DFT results

r²SCAN+rVV10 predicts that one Fe atom on free-standing monolayer graphene with three missing atoms forming a trivacancy (at its most stable site) has a distance from the sheet's mid-plane of 0.00 Å, a QB(Fe) of 1.19 e, a Hirshfeld-partitioned spin magnetization on Fe of 2.95 μB, a total spin moment M_tot of 2 μB and a nearest-neighbour Fe–C distance of 1.93 Å.
r²SCAN+rVV10 gives one Sb atom on free-standing monolayer 1T-PtSe2 with two Se vacancies, one in each face and as close as they can be (at the transition state for passing through) a distance from the sheet's mid-plane of 0.76 Å, a QB(Sb) of 0.84 e, a Hirshfeld-partitioned spin magnetization on Sb of 0.00 μB, a total spin moment M_tot of 1 μB, a nearest-neighbour Sb–Pt distance of 2.48 Å and a nearest-neighbour Sb–Se distance of 2.63 Å.
r²SCAN+rVV10 predicts that single Pb atom on suspended monolayer h-BN with a six-atom nanopore (one ring missing), 6 rim atoms each saturated by one H (at the highest point of the minimum-energy path through the sheet) has a distance from the sheet's mid-plane of 0.10 Å, a QB(Pb) of 0.28 e, a Hirshfeld-partitioned spin magnetization on Pb of 0.00 μB, a total spin moment M_tot of 0 μB, a nearest-neighbour Pb–H distance of 2.10 Å and a nearest-neighbour Pb–N distance of 2.63 Å.
r²SCAN+rVV10 predicts that one Ar atom on free-standing monolayer 1H-WS2 with two S vacancies, one in each face and as close as they can be (at the physisorption minimum) has a distance from the midplane of the sheet of 4.05 Å, a radial distance from the surface normal through the defect centre of 0.02 Å, a Bader effective charge of Ar of -0.01 e, a shortest distance between the guest Ar and the W atoms of the sheet of 4.37 Å, a shortest distance between the guest Ar and the S atoms of the sheet of 3.93 Å and a greatest distance by which a membrane atom is displaced of 0.00 Å.